Calculated properties

| Crystal | Space group | Method | Remark | net spin moment [μB/atom] |
|---|---|---|---|---|
| Ta3Te5 | C2/m, monoclinic | r2SCAN+rVV10 | - | 0.00 |
| B16BeMn3 | P2/m, monoclinic | DFT-r2SCAN | the magnetic order is undecided | 0.00 |
| Nb3S8V3 | Pmm2, orthorhombic | r2SCAN+rVV10 | - | 0.00 |
| TlPb2BiO4 | P4mm | r2SCAN+rVV10 | - | 0.00 |
| N7NiTi6 | I4/mmm, tetragonal | DFT-r2SCAN | - | 0.00 |
| TaWRe | I4mm | DFT-r2SCAN | - | 0.00 |
| Co2N3ScSr2 | Cmcm, orthorhombic | DFT-r2SCAN | the magnetic order is undecided | 0.00 |
| NaLiCuOF2 | P21/c | DFT-r2SCAN | the magnetic order is undecided | 0.06 |
| S5Sc2Zn2 | P-3m1, trigonal | r2SCAN+rVV10 | - | 0.00 |
| MnPO4 | C2/c | r2SCAN+U | - | 0.67 |
| Cd9Br16 | R-3 | r2SCAN+rVV10 | - | 0.00 |
| ScSiTe3 | R-3, rhombohedral | r2SCAN+rVV10 | - | 0.00 |